Simulation summary

La2BiInO7 (space group Imma), at 600 K
functional: r²SCAN
median mean free path of heat-carrying phonons: 26 nm
median phonon group velocity (heat-carrying modes): 2.8 km/s
median relaxation time τ of the heat carriers: 9.3 ps

Gd2TeS2 (space group P-3m1, no. 164), evaluated at temperature T = 600 K
functional: r2SCAN+rVV10
median mean free path of heat-carrying phonons: 11 nm
median phonon group velocity (heat-carrying modes): 1.9 km/s
median relaxation time τ of the heat carriers: 5.9 ps